{"formula": "amorphous SiO2 with a surface OH density of 4.1 nm⁻²", "case": "band of the O-H stretch of hydrogen-bonded OH bonded to Si (the lower in wavenumber of 2 such; one mode per cell) at the reacting site before the step O-H* + O-Hf(OH)3* → (O)2Hf(OH)2* + H2O (earlier: HfCl4 binds at O-H and loses Cl as HCl, then H2O replaces the grafted group's Cl with OH, releasing HCl (three times)), A_cell = 1.5 nm²", "xc": "r²SCAN+rVV10", "remark": "such values missed their lab check in r2SCAN+rVV10; one small patch, and a learned potential made the glass; rough for a hydrogen-bonded group", "anharmonic wavenumber (Morse estimate) [cm-1]": 2824}
{"formula": "ZrO2 in space group Pca2₁ (No. 29)", "case": "(101) film at +2% in-plane biaxial strain, single-domain switching via the tetragonal structure", "xc": "HSE06 on r²SCAN+rVV10 geometries", "calculated band gap (at the transition state) [eV]": 5.67}
{"formula": "Si2CN4", "sg": "Aea2, no. 41", "case": "iron on the silicon site (Fe_Si)", "xc": "r²SCAN", "remark": "this charge state isn't settled", "Bader charge of the Fe atom (defect charge +1) [e]": 1.64}
{"formula": "(10-10) surface of GaN with one NH2 bonded to each outermost gallium atom and one H to each outermost nitrogen atom", "case": "etch step *NH + HBr(g) → Br (held as an anion, near the surface but with no covalent bond to it) + *NH-H (HBr splitting its H-Br bond), 0.99 nm² slab model", "xc": "HSE06-D3(BJ)//r²SCAN+rVV10", "remark": "not checked against measurements", "reaction energy (from the separated reactants to the product) [eV]": 0.46}
{"formula": "2L WSSe (SeWS–SWSe, AbA BcB stacking)", "case": "at 1 GPa vertical pressure, sites listed from the bottom up, capitals for anions", "xc": "r²SCAN+rVV10", "remark": "not checked against measurements", "calculated band gap [eV]": 1.15}
{"formula": "cubic dysprosium oxide", "case": "Fe atom occupying a Dy lattice site, on the 8a site with 6 O neighbours at a mean 2.28 Å", "xc": "HSE", "remark": "less sure for a partly filled d or f shell; the host's gap may be too narrow; this method missed its lab check", "transition level above valence band (+2/+1) [eV]": 0.65, "transition level below conduction band (+2/+1) [eV]": 4.81, "transition level above valence band (+1/0) [eV]": 0.94, "transition level below conduction band (+1/0) [eV]": 4.52, "transition level above valence band (0/-1) [eV]": 3.43, "transition level below conduction band (0/-1) [eV]": 2.03}
{"formula": "InP", "sg": "F-43m, no. 216", "case": "P-site S at a perfect (undissociated) screw dislocation, Burgers vector 1/2⟨110⟩, line along ⟨110⟩, core structure: glide set, reconstructed with a double period, one defect per 16.7 Å of line", "xc": "r²SCAN", "distance from S to its nearest atom (at the core, charge +1) [Å]": 2.51, "Löwdin charge of S (at the core, charge +1) [e]": -0.33, "distance of its best site from the core's centre (charge +1) [Å]": 0.4, "excess Voronoi volume of its best site in the clean core (charge +1) [%]": -3.9}
{"formula": "α-Al2O3(0001), initially bare, with O replaced by 2 Cl at 2.9 per nm²", "case": "recoil ejection of AlCl from the surface, kick along the outward normal to the group fragment of 1 Al and 1 Cl as a whole, which has 2 Al-O and 2 Al-Cl bonds to the surface and whose Al lies 1.64 Å below the highest atom, 1.37 nm² cell at 0 K, one trajectory after a recoil of 9.496 eV, the departing fragment being the kicked atoms with any ligands that hung on them, less any that have broken away", "xc": "r²SCAN molecular dynamics", "remark": "may be off, as the trajectory didn't conserve energy well", "rise of the departing fragment (at 104.2 fs) [Å]": 3.53, "rise of the departing fragment (at 127.23 fs) [Å]": 4.06, "rise of the departing fragment (at 149.17 fs) [Å]": 4.53}
{"formula": "encounter complex in the gas-phase protolytic reaction of IrF6 with PH3 yielding Ir(PH2)F5 and HF", "case": "2S + 1 = 4", "xc": "ωB97X-D3(BJ)", "H-F distance (bond that the reaction forms) [Å]": 2.52, "H-F Mayer bond order (bond that the reaction forms)": 0.00}
{"formula": "Si0.5Ge0.5(100)-(2×1), with one H on each dimer atom, then modified (added O: 0.8 per nm²)", "case": "recoil ejection of SiHO from the surface, kick along the outward normal to the group SiHO as a whole with ligands that it shared with its neighbours, which has 1 Si-Si, 1 Si-Ge and 1 O-Si bonds to the surface and whose Si lies 1.38 Å below the highest atom, 1.22 nm² cell at 0 K", "xc": "r²SCAN", "remark": "Bader's method divides the host's own bonds unreliably", "Bader charge of the kicked Si (before the kick) [e]": 1.55, "mean Bader charge of the Ge bonded to it (before the kick) [e]": 0.07, "mean Bader charge of the Si bonded to it (before the kick) [e]": 0.63}
{"formula": "Pd", "sg": "Fm-3m, no. 225", "case": "vacancy-trapped bromine", "xc": "r²SCAN+rVV10 on rescaled r²SCAN geometries", "remark": "not checked against measurements; run without spin, though r2SCAN would give the crystal moments; the small cell strains the interstitial, raising its energy", "log10 of the vacancies per host atom needed to trap half of the Br (100 °C)": -59.2, "log10 of the vacancies per host atom needed to trap half of the Br (400 °C)": -33.6, "log10 of the vacancies per host atom needed to trap half of the Br (800 °C)": -21.8}
{"formula": "gas-phase formation of NbHBr4 and SiBr(CH3)3 from NbBr5 and SiH(CH3)3 via ligand exchange", "xc": "ωB97X-D3(BJ)", "reaction entropy at 298 K and 1 bar [J/(mol K)]": 11.8, "zero-point contribution to the reaction enthalpy [kJ/mol]": 0.8}